DFT results

Ni₂RuW (#123) by HSE06 => polycrystalline shear wave velocity 3.162 km s⁻¹, Debye temperature Θ_D from the average sound velocity 455.0 K